DFT results

- hydroxylated (101) face of α-cristobalite SiO2 with 4.9 OH nm⁻² present as single silanols, band of the Si-O stretch of OH bonded to Hf and Si (one mode per cell) at the reacting site after the step Ge-O-H* + HfCl4 → Ge-O-HfCl3* + HCl (earlier: GeCl4 binds at O-H and loses Cl as HCl, then H2O replaces the grafted group's Cl with OH, releasing HCl (three times)), computational cell 1.6 nm² in area: r²SCAN+rVV10 (remark: not checked against measurements; the product may have lower forms; less sure, as it couples to atoms that were held) infrared intensity I_⊥ (per cell, field perpendicular to the surface plane) 33 km/mol